Calculated properties

crystal; space group; case; theory; remark; result
GeSb2Te4; #160; (0001) biaxial strain, ε = -1%; HSE06 hybrid DFT; -; computed band gap 0.40 eV
Sn4S7Se; #160; external pressure of 1.5 GPa; DFT (PBEsol); without LO-TO splitting; top optical phonon 318 cm-1
Pb4Cd2S3Se3; #12; uniaxially strained by +0.75% along [010]; DFT-LDA; -; "energy relative to the unstrained cell 0.315 meV/atom; uniaxial stress, positive in tension 0.557 GPa"
K3Mg2F7; #139; -; DFT (PBEsol); -; "elastic constant C13 31.03 GPa; elastic constant C33 102.4 GPa; elastic constant C44 25.23 GPa; Poisson's ratio (Hill average) 0.260; longitudinal speed of sound in a polycrystal 5.804 km/s; transverse speed of sound in a polycrystal 3.306 km/s"
LiRuF6; #149; (11-20) biaxial strain, ε_∥ = +3%, ε_⊥ = 0; DFT (PBEsol); without LO-TO splitting; top optical phonon 634 cm-1
La4TeSe3S2; #6; -; DFT-LDA; -; volume 31.1 Å³/atom
Zr2GaSb3; #115; -; PET-OMAD-S (machine-learned potential); -; energy of formation -0.65 eV/atom
NiGa2Se4; #82; -; vdW-DF2; -; volume 26.3 Å³/atom
Cs2PdF3Cl; #38; -; HSE06 hybrid DFT; -; computed band gap 3.96 eV
CaMgZnAl; F-43m; at 4.5 GPa; OFR2; -; volume 19.0 Å³/atom
Au2CuZn; #123; -; DFT (PBEsol); without LO-TO splitting; top optical phonon 177 cm-1
Ru2Ni2Co; #71; -; r2SCAN meta-GGA; -; net moment 0.59 μB/atom
HfWO4; I41md; -; r2SCAN meta-GGA; without LO-TO splitting; top optical phonon 736 cm-1
AuSnBi; #156; -; HSE06 hybrid DFT; without LO-TO splitting; top optical phonon 133 cm-1
TaIrSi; #216; -; WC; doubtful; hole mass (harmonic mean over directions) 0.691 m_e
Cs2NaIrO6; #225; -; r2SCAN meta-GGA; -; mean electron mass 1.09 m_e